DFT results

Formula  Symmetry  Case  Theory  Remark  Result
interstitial H near the interface of orthorhombic HfO2(100) on amorphous SiO2  -  0.8 Å into the amorphous SiO2 from interface 2, bonded to 1 O at charge +1, bonded to 2 Hf at charge -1  r²SCAN  one site in one model; one charge is only metastable; the H stays a proton, with its electrons on the stack's own atoms; the same calculation in HSE06 missed its lab check  transition level above valence band of orthorhombic HfO2 (+1/0) 5.37 eV
Cu(hfac)2 adsorbed on Al-terminated θ-CuAl2(001) precovered with 2.7 CH3 per nm²  -  1.83 nm² cell, hfac: hexafluoroacetylacetonate  rev-vdW-DF2  this method missed its lab check on clean surfaces; the surface itself rearranges; it may split as it lands  adsorption energy (negative if bound) -6.08 eV; change in adsorption energy from the clean surface (positive if weaker) 0.08 eV
amorphous In-Ga-Zn oxide (In:Ga:Zn = 1:1:4)  -  O atom (of a hydroxyl; neighbours Zn at 2.05 Å (which has 4 O), Zn at 2.05 Å (4 O), Zn at 2.15 Å (4 O); H at 0.987 Å; 0.99 Å from the defect) at interstitial H (charge +1; as a hydroxyl; nearest metals Zn at 2.5 Å, Zn at 2.5 Å, Zn at 2.6 Å, Zn at 2.7 Å and Ga at 3.2 Å)  LAK with a full core hole on r²SCAN geometries  such values missed their lab check; a learned potential made the glass  shift of the onset of the O K-edge absorption (relative to the same atom without the defect) 2.13 eV; shift of the centroid of the O K-edge absorption (relative to the same atom without the defect) 0.72 eV
Os substituting for Mo in free-standing monolayer 2H-MoS2  -  -  dielectric-dependent range-separated hybrid r²SCAN  such values missed their lab check  transition level above valence band (0/-1) 2.55 eV; transition level below conduction band (0/-1) 0.20 eV; transition level relative to the vacuum level (0/-1) -4.11 eV
gas-phase ligand exchange Ir(acac)(cod) + BH3 → IrH(cod) + BH2OC(CH3)(CHC(CH3)(O))  -  acac: acetylacetonate, cod: 1,5-cyclooctadiene  r²SCAN-D4//ωB97X-D3(BJ)  not checked against measurements  transition-state enthalpy at 298 K (relative to the separated reactants, singlet path, step 2 of 2) -63.1 kJ/mol
CO adsorbed on bare monoclinic HfO2(001)  -  coverage 0.95 per nm², intact  r²SCAN+rVV10  the surface is metastable, as it has a lower form; a bond of the surface opens  deformation energy of the surface 1.82 eV; deformation energy of the adsorbate 0.89 eV; interaction energy of the deformed adsorbate and surface -4.14 eV; nonlocal dispersion term of the adsorption energy -0.20 eV; zero-point energy change on adsorption 0.11 eV; highest harmonic wavenumber of the adsorbate 1461 cm-1
β-Si3N4(0001) substrate with reactive-site densities of 6.0 NH2/nm² and 6.0 NH/nm²  -  reaction Mo(CO)6 → Mo(CO)5* + CO (neutral ligand's displacement), 1.50 nm² cell  rev-vdW-DF2//r²SCAN+rVV10  not checked against measurements  adsorption energy before reaction (negative if bound) -0.33 eV; reaction energy (from the separated reactants to the separated products) 0.43 eV; reaction energy (from the separated reactants to the separated products, at the best site found) 0.19 eV; reaction energy (from the separated reactants to the adsorbed products, before desorption) 0.32 eV; desorption energy of the gaseous product 0.11 eV
amorphous InGaZnO4 of low density (5.24 g/cm³)  -  Zn atom (bonded to 4 O at 1.91 to 2.09 Å), defect-free, quenched sample 1  r²SCAN  such values missed their lab check; a learned potential made the glass  quadrupole coupling C_Q of ⁶⁷Zn -16.7 MHz; field-gradient asymmetry η 0.86
the reaction Co(iPr-amd)2(g) → Co(s) + HiPr-amd(g) + CH3CCH(g) + 2 CH3CN(g) + 1/2 C2H4(g) + 2 H2(g)  -  HiPr-amd: N,N'-diisopropylacetamidine, iPr-amd: N,N'-diisopropylacetamidinate  optB88-vdW//rev-vdW-DF2  this method missed its lab check, putting depositions too far uphill  electronic reaction energy 4.27 eV; reaction free energy with each gas at 1 bar (200 °C) -0.68 eV; reaction free energy with each gas at 1 bar (300 °C) -1.56 eV; reaction free energy with each gas at 1 bar (400 °C) -2.44 eV
BaAu  Pnma, No. 62  r2SCAN structure, axes b < c < a  r²SCAN  -  ballistic conductance per area (across the (111) plane) 0.305 ×10¹⁵ S/m²
regular Si-O bond near the a-SiO2/a-InGaZnO4 interface  -  0.4 Å into the amorphous InGaZnO4 from interface 1, total charge 0, reaction: among the atoms of Si-O + a free H atom, a step that breaks In-O, In-O and Zn-O and forms In-O, Zn-O, Zn-O and O-H  RPBE  one path at one site in one model; a more direct path may be much lower; not checked against measurements  energy of the transition state relative to the neutral site alone and a free H atom 0.83 eV
gas-phase reaction InMe2Et → InHMe2 + C2H4  -  -  transition-state theory on PBE0-D3(BJ)  not checked against measurements  log10 of the high-pressure rate constant in s⁻¹ (200 °C) -4.9; log10 of the high-pressure rate constant in s⁻¹ (300 °C) -1.9; log10 of the high-pressure rate constant in s⁻¹ (400 °C) 0.2
clean molybdenum (110) surface  -  reaction MoOCl4 → MoOCl3* + Cl* at a full inhibitor layer of bis(dimethylamino)dimethylsilane (bound by SiMe2(NMe2)2 → SiC6H17N2* + ½ H2; 2.0 per nm²), less one molecule per cell,, 1.54 nm² cell  rev-vdW-DF2//r²SCAN+rVV10  not checked against measurements; other bonds change too  reaction energy (from the separated reactants to the adsorbed products) -6.85 eV
Pca2₁ Hf0.5Zr0.5O2 with an uncompensated oxygen-vacancy concentration of 1.56% of the O sublattice  -  (111) film at +2% biaxial strain, one quasi-random Hf16Zr16O63 cell  r²SCAN+rVV10  -  effective coordination number of Hf 6.7; mean bond length of Hf 2.143 Å; effective coordination number of Zr 6.4; mean bond length of Zr 2.152 Å; effective coordination number of O 3.4; mean bond length of O 2.147 Å
single iridium adatom on rhodium (111) subjected to 3% in-plane biaxial compression  -  -  PBEsol  not checked against measurements; functionals disagree on its spin  hopping diffusion barrier in the easiest direction 0.224 eV
C  Fd-3m  Hg on C's site, net spin 2 μB at charge 0 and 1 μB at charge -1  HISS  the spin is unsure; such values missed their lab check  vertical emission energy if radiative (electron capture at charge 0) 2.78 eV; vertical photoionization energy (electron release from charge -1) 3.09 eV; vertical emission energy if radiative (hole capture at charge -1) 2.93 eV; vertical photoionization energy (hole release from charge 0) 3.24 eV
amorphous Al2O3 film surface with an areal OH density of 7.2/nm²  -  reaction O-[C3H9Si]* + MoO2Cl2 → O-MoOCl2(O[C3H9Si])* at a full inhibitor layer of chlorotrimethylsilane (bound by SiMe3Cl + H* → SiC3H9* + HCl; 2.7 per nm²), 1.11 nm² cell  r²SCAN+rVV10  not checked against measurements; one patch of a glass that a learned potential made; the slab has a lower form  transition-state energy (relative to the separated reactants) 0.83 eV; activation barrier (from the adsorbed state) 1.46 eV; reaction energy (from the separated reactants to the adsorbed products) -0.49 eV
Si(111), with one H on each top Si atom, after adsorbing 2.6 HCl per nm²  -  removal of one surface atom as SiCl3(g), 1.15 nm² cell  HSE06//r²SCAN+rVV10  not checked against measurements; a rebuilt layer, which a real surface needn't reach; an upper bound  removal energy (at the easiest site found, with any ligands taken from the surface) 2.72 eV
reaction Ru(PhEt)(chd)* → Ru(cyclo[C(CHCH3)CHCHCHCHCH])(chd)* + H* on Ru(0001) precovered with 1.3 PhEt per nm²  -  1.59 nm² cell, PhEt: ethylbenzene, chd: 1,3-cyclohexadiene  harmonic transition-state theory on r²SCAN+rVV10//rev-vdW-DF2  the same calculation in rev-vdW-DF2 missed its lab check on clean surfaces' barriers; any barrier to entering the layer is left out; may be too fast, as any rise to the separated fragments isn't counted  log10 of the reaction probability per collision from the gas (300 °C, if the layer doesn't block it) 0.0
tetragonal (P42/nmc) HfO2 doped with 6.25 at.% Ti (cation basis)  -  stress-free, one quasi-random Hf30Ti2O64 cell  r²SCAN+rVV10  this method missed its lab check; the tetragonal cell is distorted, and is tetragonal only on average; the cell is held, and may deform if free  mean static permittivity (at fixed strain) 48.7; lowest principal static permittivity (at fixed strain) 18.8; middle principal static permittivity (at fixed strain) 58.0; highest principal static permittivity (at fixed strain) 69.4
V_O defect in amorphous In-Ga-Zn oxide, In/Ga/Zn = 2/1/1  -  171-atom sample no. 6  HSE06 (relaxed in HSE06)  a learned potential made the glass; not checked against measurements; the RPA puts such levels lower in energy  transition level below conduction band (+2/0, between each charge's most stable site) -0.31 eV
hydroxylated α-cristobalite SiO2(101) (single silanols, 4.9 OH/nm²)  -  band of the scissor of NH2 bonded to Mo (one mode per cell) at the reacting site after the step O-MoCl4* + NH3 → O-MoCl3(NH2)* + HCl (earlier: MoCl5 binds at O-H and loses Cl as HCl), 1.6 nm² cell  r²SCAN+rVV10  such values missed their lab check in r2SCAN+rVV10; the product may have lower forms  harmonic wavenumber 1538 cm-1; harmonic wavenumber with D in place of H 1152 cm-1
Ti2AlN  P6_3/mmc, No. 194  point defect W_Al  optB86b-vdW on r²SCAN geometries  not checked against measurements  solution energy (against bulk W and bulk Al) 1.64 eV
La substituting for Hf in a stack of monoclinic HfO2(010) sandwiched between W(110) electrodes with 5.6 extra O atoms/nm²  -  2.7 Å from the electrode's outer plane at interface 1, at a site bonded to 6 O, 9.4×10¹³ per cm²  LAK  one site in one model; another form of the defect shifts it differently; only its sign was checked against measurements  shift of the electron barrier (positive if the effective work function rises) 0.27 eV
ZnTe  -  point defect Ta_i  r²SCAN+rVV10 with HSE06 band edges  a lower state may be missing; a charge may not be stable  lowest stable charge -1 e
the gas-phase protolysis Si(CH3)3(N(CH3)2) + N2H4 → Si(CH3)3(NHNH2) + HN(CH3)2  -  -  r²SCAN-D4//ωB97X-D3(BJ)  the same calculation in ωB97M-V missed its lab check on activation energies  activation enthalpy at 298 K (from separated reactants, singlet path) 111.0 kJ/mol
bare Cu(111)  -  reaction Mo(cht)(CO)3 → C10H7MoO3* + H* (by C-H scission; Mo(cht)(CO)3 = tricarbonyl(cycloheptatriene)molybdenum), 0.88 nm² cell  r²SCAN+rVV10  this method missed its lab check on barriers; crowded by its periodic images  transition-state energy (relative to the separated reactants) -0.74 eV
(441)/(-2-25) asymmetric tilt boundary with a Σ11 misorientation about [1-10] in face-centred cubic Ir  -  -  RPBE  the same calculation in r2SCAN missed its lab check  grain boundary energy 1.322 J/m²
monoclinic ZrO2  -  N_O-H_i complex, charge +1, spin 1/2, on the O site with 3 Zr at a mean 2.09 Å, about C1 symmetry, nucleus: O with 3 Zr at 2.06 to 2.16 Å, 2.64 Å from the atom with the most spin  PBEsol on HSE06 geometries  this charge is never the stable one  isotropic ¹⁷O hyperfine coupling a -16.4 MHz; axial ¹⁷O hyperfine coupling b (A∥ = a + 2b) -17.4 MHz; quadrupole coupling eQVzz/h of ¹⁷O -1.60 MHz; net spin on the atom (in its Voronoi cell) 0.113 electrons
aqueous reaction HF + [Si(OH)3(OIn(OH)3)]⁻ → Si(OH)4 + [InF(OH)3]⁻  -  undissociated molecules at 1 mol/L in pure water, no explicit solvent  ωB97M-V/SMD//B3LYP-D4  checked against only a few measurements; the continuum hydrates HF too weakly; continuum solvation is poor at so high a charge  Gibbs energy of reaction at 25 °C -29.1 kJ/mol; electronic energy of reaction -12.7 kJ/mol
intermediate complex in the gas-phase oxidative addition reaction of Co(CH2CHCH2)(CO)2 with H2 yielding CoH2(CH2CHCH2)(CO)2  -  singlet, with both the old and the new bonds  ωB97X-D3(BJ)  -  entropy at 298 K and 1 bar relative to the separated reactants -117.4 J/(mol K); total Hirshfeld charge on the first reactant's atoms -0.05 e
isolated neutral Kr–Nb atom pair  -  lowest electronic state found, head-on collision, by centre-of-mass energy  scalar-relativistic MP2  not checked against measurements  distance of closest approach (at 1 eV) 2.260 Å; distance of closest approach (at 3 eV) 2.039 Å; distance of closest approach (at 10 eV) 1.758 Å; distance of closest approach (at 30 eV) 1.475 Å; distance of closest approach (at 100 eV) 1.166 Å; distance of closest approach (at 300 eV) 0.897 Å